First-principles data

[r²SCAN] B2PN (space group P-4m2), Si substituting for B, 12.5% Si: cell length a = 2.996 Å, c-axis lattice parameter = 4.144 Å, average distance from the impurity site to the 4 nearest atoms = 1.948 Å, ΔV/V (per-atom volumes) = 6.762 %
[PBEsol] CsRbSiAs2 (space group Ima2): cell length a = 6.401 Å, unit cell dimension b = 14.09 Å, c-axis lattice parameter = 7.402 Å
[PBEsol] manganese aluminium boride MAB phase (space group Cmmm), lead-for-aluminum substitution, 10% Pb-doped: cell length a = 2.860 Å, unit cell dimension b = 11.30 Å, c-axis lattice parameter = 2.808 Å, average distance from the impurity site to the 2 nearest atoms = 2.512 Å, ΔV/V (per-atom volumes) = 2.761 %
[PBEsol] Ge1 Si1 (space group Imm2): cell length a = 3.922 Å, unit cell dimension b = 3.924 Å, c-axis lattice parameter = 27.62 Å
[PBE] intermetallic Mg₂Cu₃Zn (space group R3̄m): cell length a = 5.064 Å, c-axis lattice parameter = 12.17 Å
[PBEsol] LiCl (space group Immm), Se substituting for Cl, under +1.6% of biaxial strain in the (110) plane, 1 in 16: cell length a = 3.617 Å, unit cell dimension b = 3.636 Å, c-axis lattice parameter = 5.142 Å, average distance from the impurity site to the 6 nearest atoms = 2.647 Å, ΔV/V (per-atom volumes) = 1.854 %
[PBE] CSi3 (space group R3m), B substituting for Si (next to 1 C), 1 in 21: cell length a = 3.369 Å, c-axis lattice parameter = 17.52 Å, mean separation between the doped site and its nearest neighbour (NN) = 1.664 Å, ΔV/V (per-atom volumes) = -3.042 %
[PBE] C1 Ge3 Si4 (space group P4̄3m), phosphorus-for-germanium substitution, 1 of 12 replaced: cell length a = 5.268 Å, average distance from the impurity site to the 4 nearest atoms = 2.333 Å, ΔV/V (per-atom volumes) = -0.901 %